Computed values

Compound, Space group, Functional, Calculated band gap [eV]
CrInMnSe3, "Cmcm, No. 63", HSE06, 0.0
Ga3Na2Sb3, "Pnma, No. 62", HSE06, 0.8